{"formula": "Hg2MnZnS2Se2", "sg": "P1", "case": "+3% biaxial strain in the (001) plane, other dimensions held", "xc": "r²SCAN", "frequency of the highest optical mode at Γ in the computed cell [cm⁻¹]": 257.2, "largest local spin magnetic moment μ_spin [μ_B]": 4.433, "energy relative to the unstrained structure [meV per atom]": 16.46, "mean in-plane stress (negative in compression) [GPa]": 3.354}